{"compound": "bilayer of α-In2Se3-type Ga2S3 (fourfold side down) on α-In2Se3-type Ga2S3 (fourfold side up) in AcBbA AbBcA stacking", "system": "stacking notation starts at the bottom, capitals mark anions", "method": "rev-vdW-DF2", "remark": "not checked against measurements; sensitive to the choice of valence shells", "energy relative to AcBbA BcCaB stacking [meV per unit cell]": 65.98, "interlayer spacing between the facing atomic planes [Å]": 3.763}
{"compound": "a bilayer of α-In2Se3 (fourfold side down) on α-In2Se3 (fourfold side up) midway between AcBbA BcCaB and AcBbA CaAbC stacking", "system": "at -4% biaxial strain, sites lettered from the bottom, anions in capitals", "method": "HSE06-D3(BJ) on r2SCAN+rVV10 geometries", "remark": "not checked against measurements; a layer's own planes slip at some shifts, so it may keep its form only by symmetry; sensitive to the layer spacing, which this method didn't relax", "energy relative to AcBbA BcCaB stacking [meV per unit cell]": 25.06}
{"compound": "bilayer of α-In2Se3-type Ga2Se3 (fourfold side down) on α-In2Se3-type Ga2Se3 (fourfold side up) midway between AcBbA BcCaB and AcBbA CaAbC stacking", "system": "stacking notation starts at the bottom, capitals mark anions", "method": "optB86b-vdW", "remark": "not checked against measurements; sensitive to the choice of valence shells", "energy relative to AcBbA BcCaB stacking [meV per unit cell]": 15.90, "interlayer spacing between the facing atomic planes [Å]": 3.331}